DFT results

A Si dangling bond (backed by two Si and one Ge, a centre of the Pb family) near the interface of SiO₂/Si₀.₇₅Ge₀.₂₅(001) interface with the Si₀.₇₅Ge₀.₂₅ strained to Si (0.9 Å into the Si0.75Ge0.25 from interface 1, total charge 0, reaction: Si-H + HCl → Si-Cl + H2) was studied in HSE06 + transition-state theory with a kT/h prefactor (remark: one path at one site in one model; not checked against measurements), where its lg(k_f/s⁻¹), ZPE-corrected, at 125 °C equals 1.7, its lg(k_f/s⁻¹), ZPE-corrected, at 400 °C equals 6.5, its log10(k_reverse [s⁻¹]) at 125 °C, incl. ZPE equals -8.6 and its log10(k_reverse [s⁻¹]) at 400 °C, incl. ZPE equals 0.4.

Within RPBE + transition-state theory with a kT/h prefactor, a regular Si-N bond near the interface of nitrided SiO2 on Si(001) (1.5 Å into the amorphous SiO2 from interface 1, total charge 0, reaction: Si-N + HF → Si-F + H-N) (remark: one path at one site in one model; may include a change elsewhere in the stack; not checked against measurements) is found to have a lg(k_f/s⁻¹), ZPE-corrected, at 125 °C of 5.6, a lg(k_f/s⁻¹), ZPE-corrected, at 400 °C of 8.8, a log10(k_reverse [s⁻¹]) at 125 °C, incl. ZPE of -1.0 and a log10(k_reverse [s⁻¹]) at 400 °C, incl. ZPE of 4.9.